Q: What does TPSS give for the (10-10) surface of SrCa2O3 (P-3m1) (6.0 Å film)?
A: The EA is 1.1 eV.

Q: What does HSE06 give for the (100) face of CaZnP (C2/m) (slab thickness = 9.6 Å)?
A: The calculated energy gap is 0.0 eV.

Task: estimate the rVV10 result for a free-standing 2D crystal of ordered PtS0.5Se0.75Te0.75 (Cm) (2 monolayers).
Answer: energy of cleavage 0.6 J m⁻²

Task: estimate the MACE-MPA-0 (machine-learned potential) result for a substitutional Co impurity at the W site (Co_W) in D019 WIr3 (P6_3/mmc) (substitution level 1/6).
Answer: substitution energy 1.5 eV

Q: What does vdW-DF3-opt2 give for the (110) face of AgIn2Sn2 (I4mm) (slab thickness = 11.5 Å)?
A: The work function is 4.2 eV.

Task: estimate the PBEsol result for the (100) face of Hg3STe2 (Imm2) (slab thickness = 11.2 Å).
Answer: EA 4.6 eV

Q: What does PBEsol give for a substitutional Fe impurity at the Co site (Fe_Co) in Ta9Co2S6 (P-62m) (substitution level 1/4)?
A: The density of states N(E) averaged over approximately EF ± 0.4 eV is 0.508 states/eV per atom.

Q: What does PBEsol give for the (100) face of lead iron tantalate (Pb2FeTaO6) (I4/m) (slab thickness = 8.4 Å) (remark: not the ground state)?
A: The work function is 4.9 eV.

Q: What does PBEsol give for MgIrGe (P-62m) (remark: doubtful)?
A: The density of states N(E) averaged over approximately EF ± 0.2 eV is 0.344 states/eV per atom.

Q: What does vdW-DF-cx give for NiGeO3 (R-3)?
A: The calculated energy gap is 0.9 eV.

Q: What does r2SCAN+SOC give for a substitutional Si impurity at the C site (Si_C) (site 2 of 3) in ordered Hf0.25Ti0.75MoC2 (P-1) (substitution level 1/24)?
A: The density of states N(E) averaged over approximately EF ± 0.4 eV is 0.300 states/eV per atom.

Q: What does HSE06 give for the (10-10) face of Ti2GaN (P6_3/mmc) (slab thickness = 12.9 Å)?
A: The work function is 3.9 eV.